| Formula | Space group | Functional | Net magnetic moment [μB/atom] |
|---|---|---|---|
| FeScLi2F7 | Imma | r²SCAN | 0.00 |